First-principles data

Within r2SCAN+rVV10, initially bare Ag(111), after adsorbing 13.9 O per nm² (0.86 nm² cell) (remark: a rebuilt layer, which a real surface needn't reach) is found to have a mean Bader charge before the modification, lifted surface Ag bonded to 2 O of the added atoms of 0.00 e, a Bader charge after modification (mean), lifted surface Ag bonded to 2 added O of 0.51 e, a mean interatomic distance r(Ag–Ag) in the intact back bonds before the surface is modified, for a lifted surface Ag that goes on to bind 2 added O of 2.881 Å and a post-modification mean bond distance of intact back bonds to Ag for lifted surface Ag coordinated by 2 added O of 3.065 Å.
a rearranged form of fluorinated hexagonal La2O3(0001), with F, after replacing 3.3 O per nm² by 2 F each (1.20 nm² surface cell) was studied in r2SCAN+rVV10 (remark: a rebuilt layer, which a real surface needn't reach; the slab may be too thin), where its Q_Bader (mean, before modification) of surface La that ends up bonded to 1 added F equals 2.18 e, its mean atoms-in-molecules (AIM) Bader charge after the modification for surface La having 1 added F in its coordination shell equals 2.19 e, its mean bond length before surface modification of the La–F and La–O backbonds that stay unbroken (surface La that binds 1 of the added F atoms) equals 2.476 Å and its average intact back-bond distance to F and O on the modified surface, for surface La coordinated by 1 added F equals 2.471 Å.
H-saturated Ge(110) (one H bonded to each top Ge atom) after 4.4 HF per nm² have been adsorbed (1.36 nm² surface cell) was studied in r2SCAN+rVV10 (remark: a rebuilt layer, which a real surface needn't reach), where its Q_Bader (mean, before modification) of surface Ge that ends up bonded to 1 added H equals 0.00 e, its mean atoms-in-molecules (AIM) Bader charge after the modification for surface Ge having 1 added H in its coordination shell equals 0.31 e, its starting mean length of the surviving Ge–Ge back bonds at surface Ge to which 1 added H will be bonded equals 2.447 Å and its mean Ge–Ge back-bond length after modification, intact back bonds of surface Ge bonded to 1 added H equals 2.434 Å.
HF-treated Al2O3(1-102) (alpha phase, bare before treatment, 12.3 molecules adsorbed per nm²) (1.22 nm² surface cell) was studied in r2SCAN+rVV10 (remark: a rebuilt layer, which a real surface needn't reach), where its mean Bader charge before the modification, lifted surface Al bonded to 5 F of the added atoms equals 2.58 e and its Bader charge after modification (mean), lifted surface Al bonded to 5 added F equals 2.64 e.
Within r2SCAN+rVV10, initially bare GaAs(110), after adsorbing 5.9 Br per nm² (1.35 nm² cell) (remark: a rebuilt layer, which a real surface needn't reach) is found to have a Q_Bader (mean, before modification) of surface Ga that ends up bonded to 1 added Br of 0.70 e, a mean atoms-in-molecules (AIM) Bader charge after the modification for surface Ga having 1 added Br in its coordination shell of 0.85 e, a pre-modification average Ga–As back-bond distance (bonds that remain unbroken) at surface Ga sites that bind 1 added Br of 2.438 Å and an avg. Ga-As back bond length, modified surface, intact bonds, surface Ga with 1 added Br of 2.439 Å.
Within r2SCAN+rVV10, a reorganized amorphous SiO2 surface with free OH sites after HCl adsorption to a coverage of 2.8 nm⁻² (1.45 nm² surface cell) (remark: a rebuilt layer, which a real surface needn't reach; one patch of a glass that a learned potential made) is found to have a Q_Bader (mean, before modification) of surface O that ends up bonded to 1 added H of -1.67 e, a mean atoms-in-molecules (AIM) Bader charge after the modification for surface O having 1 added H in its coordination shell of -1.49 e and an avg. O-Si back bond length, modified surface, intact bonds, surface O with 1 added H of 1.606 Å.
the initially bare amorphous InGaZnO4 surface at an adsorbed HCl coverage of 3.4 nm⁻² (1.16 nm² surface cell) was studied in r2SCAN+rVV10 (remark: a rebuilt layer, which a real surface needn't reach; one patch of a glass that a learned potential made), where its Q_Bader (mean, before modification) of surface O that ends up bonded to 1 added H equals -1.24 e, its mean atoms-in-molecules (AIM) Bader charge after the modification for surface O having 1 added H in its coordination shell equals -1.26 e, its mean length of the intact back bonds to Ga, In, Zn before the modification (surface O bonded to 1 H of the added atoms) equals 1.891 Å and its mean length of the intact back bonds to Ga, In, Zn after the modification (surface O bonded to 1 H of the added atoms) equals 1.994 Å.
Within r2SCAN+rVV10, O adsorbed on clean Au(111), coverage 27.5 nm⁻² (0.87 nm² surface cell) (remark: a rebuilt layer, which a real surface needn't reach) is found to have a Q_Bader (mean, before modification) of surface Au that ends up bonded to 4 added O of -0.03 e, a mean atoms-in-molecules (AIM) Bader charge after the modification for surface Au having 4 added O in its coordination shell of 1.14 e, a starting mean length of the surviving Au–Au back bonds at surface Au to which 4 added O will be bonded of 2.904 Å and a mean Au–Au back-bond length after modification, intact back bonds of surface Au bonded to 4 added O of 3.236 Å.
Within r2SCAN+rVV10, S adsorbed on clean Ir(100), coverage 13.6 nm⁻² (1.18 nm² surface cell) (remark: a rebuilt layer, which a real surface needn't reach) is found to have a Q_Bader (mean, before modification) of surface Ir that ends up bonded to 2 added S of -0.04 e, a mean atoms-in-molecules (AIM) Bader charge after the modification for surface Ir having 2 added S in its coordination shell of 0.15 e, a starting mean length of the surviving Ir–Ir back bonds at surface Ir to which 2 added S will be bonded of 2.680 Å and a mean Ir–Ir back-bond length after modification, intact back bonds of surface Ir bonded to 2 added S of 2.739 Å.